- amorphous InGaZnO4 (cooled at 270 K/ps), O atom (bonded to 1 In, 1 Ga and 1 Zn; 4.00 Å from the defect) at an O vacancy (charge 0; the missing O was bonded to 2 In and 2 Zn; nearest metals Zn at 1.7 Å, In at 1.9 Å, In at 2.1 Å, Zn at 2.6 Å and Zn at 3.2 Å): LAK on r2SCAN geometries (remark: such values missed their lab check; a learned potential made the glass) ¹⁷O quadrupole coupling C_Q (eQV_zz/h) 4.50 MHz